When Ca-doped tetragonal (P42/nmc) ZrO2 with Ca on 3.12% of cation sites and compensating vacancies on 1.56% of O sites (in-plane cell vectors of the polar phase's (001) plane scaled by -2% biaxial strain, own orientation of lowest energy, one special quasi-random Zr31CaO63 cell) is calculated with r2SCAN+rVV10, the effective coordination number around Ca is 6.8, the mean bond distance of Ca to its bonded neighbours is 2.297 Å, the effective coordination number around Zr is 6.8, the mean bond distance of Zr to its bonded neighbours is 2.148 Å, the effective coordination number around O is 3.5 and the mean bond distance of O to its bonded neighbours is 2.151 Å.

When Ca-doped tetragonal (P42/nmc) HfO2 with Ca on 3.12% of cation sites and compensating vacancies on 1.56% of O sites (in-plane cell vectors of the polar phase's (111) plane scaled by -1% biaxial strain, own orientation of lowest energy, one special quasi-random Hf31CaO63 cell) is calculated with r2SCAN+rVV10 (remark: the tetragonal cell is distorted, and is tetragonal only on average), the effective coordination number around Ca is 6.1, the mean bond distance of Ca to its bonded neighbours is 2.344 Å, the effective coordination number around Hf is 6.7, the mean bond distance of Hf to its bonded neighbours is 2.133 Å, the effective coordination number around O is 3.4 and the mean bond distance of O to its bonded neighbours is 2.136 Å.

When tetragonal (P42/nmc) Hf0.5Zr0.5O2 with Ca on 3.12% of the cation sites and compensating vacancies on 1.56% of the O sites (clamped to the polar phase's (001) plane at -1% biaxial strain, in its own lowest orientation, one quasi-random Zr16Hf15CaO63 cell) is calculated with r2SCAN+rVV10, the effective coordination number around Ca is 6.7, the mean bond distance of Ca to its bonded neighbours is 2.310 Å, the effective coordination number around Hf is 6.5, the mean bond distance of Hf to its bonded neighbours is 2.127 Å, the effective coordination number around Zr is 6.7 and the mean bond distance of Zr to its bonded neighbours is 2.152 Å.